First-principles data

Q: What does r2SCAN meta-GGA give for an In atom (bonded to 6 O; 2.18 Å from the defect) at an O vacancy (charge +2; the missing O was bonded to 1 In and 2 Ga; nearest metals Ga at 2.1 Å, In at 2.2 Å, Ga at 2.4 Å, Zn at 3.0 Å and Ga at 3.0 Å) in non-crystalline InGaZnO₄ formed by cooling at 270 kelvin per picosecond (remark: such values missed their lab check, which had only other elements; a learned potential made the glass; includes a lasting rearrangement of the glass)?
A: The quadrupole coupling C_Q of ¹¹⁵In is 95 MHz and the field-gradient asymmetry η is 0.14.